Calculated properties

According to DFT-r2SCAN, Au_Mo in Mo3Te4 in No. 148 (1 in every 12 substituted) has an a of 10.51 angstrom, a unit cell dimension c of 11.72 angstrom, a mean distance between the dopant and its 9 nearest neighbours of 2.869 angstrom and a ΔV_atom/V_atom of -0.858 %.
At the DFT-r2SCAN level, the (001) surface of U2RhC2 in I4/mmm (12.3 Å film) shows a net spin moment of 0.58 μ_B/atom.
At the DFT-HSE06 level, the (100) surface plane of iron(III) arsenate (FeAsO4) in No. 31 (d_slab = 8.7 Å) (remark: not the ground state) shows a computed VBM–CBM gap of 2.96 eV.
According to DFT-r2SCAN, the (11-20) surface of BaSr2Mg2In2 in R-3m (13.0 Å film) has a γ_surf of 0.68 J/m².
At the vdW-DF-C09 level, the (101) surface plane of lanthanum orthotantalate (LaTaO4) in No. 88 (d_slab = 14.6 Å) (remark: doubtful: it includes the strain energy of another functional's geometry) shows a γ_surf of 1.28 J/m².
At the DFT-PBEsol level, the (100) surface of Hf2NiSi2 in P4/mbm (6.1 Å film) shows a CBM depth below vacuum of 3.87 eV.
According to DFT-HSE06, Mg4CdZnSe6 in No. 10 has a computed max. energy gap near EF of 1.505 eV and a computed energy separation between the highest filled and lowest empty states of 1.505 eV.
At the DFT-HSE06 level, a (001)-oriented V2Ni3 surface in No. 63 (d_slab = 8.2 Å) shows a computed VBM–CBM gap of 0.00 eV.
At the WC level, TiNb in No. 123 shows a DOS near EF (about ±0.2 eV) of 1.520 states/eV per atom and an average Fermi velocity of 4.070 10⁵ m/s.
At the DFT-PBEsol level, neutral H_i in NaMgCuF6 in No. 149 (27 atoms per supercell) shows a net spin magnetisation per cell of 5 Bohr magnetons and a largest local magnetic moment (spin contribution) of 1.113 Bohr magnetons.
According to optB88-vdW, ZrTiNb2Si8 in No. 21 (remark: doubtful: it includes the strain energy of another functional's geometry) has an E_mix (ref. TiNbSi4 and ZrNbSi4, both F222) of 2.417 meV atom⁻¹.
At the DFT-HSE06 level, W_Hf in polar orthorhombic hafnium dioxide in No. 29 (1 in every 8 substituted) (remark: doubtful: it includes the strain energy of another functional's geometry) shows a substitution energy of 6.48 eV.